Simulation summary

crystal & space group & system & method & remark & distance between Pt and its nearest neighbor S in the -3 charge state [angstrom] & Pt off-site displacement, q = -3 [angstrom] \\
\hline
stibnite S$_3$Sb$_2$ & Pnma & Pt incorporated on the Sb sublattice, 4c Wyckoff site, 5 S neighbors, mean distance 2.70 Å & r²SCAN+rVV10 & this charge state isn't settled & 2.26 & 1.41 \\